HISS predicts that La on Al's site next to a vacancy of O in α-Al2O3 (R-3c) (net spin 0 μB at charge +2 and 1 μB at charge +1, in a metastable form at charge +1) (remark: such values missed their lab check) has a Franck–Condon relaxation energy in charge state +2 after a vertical transition from charge state +1 of 1.55 eV, a Huang–Rhys factor on the q = +2 potential energy surface, starting from the q = +1 structure of 26, an effective phonon energy ħΩ in charge state +2, along the +2/+1 configuration coordinate of 52 meV, a Franck–Condon relaxation energy in charge state +1 after a vertical transition from charge state +2 of 1.51 eV, a Huang–Rhys factor on the q = +1 potential energy surface, starting from the q = +2 structure of 25 and an effective phonon energy ħΩ in charge state +1, along the +2/+1 configuration coordinate of 52 meV.